According to hybrid DFT (HSE06), the tetragonal HfTi$_2$C$_3$ (110) surface (I4/mmm) (film thickness 13.3 Å) has a N(E) within ~0.2 eV of E$_F$ of 0.105 states/eV per atom.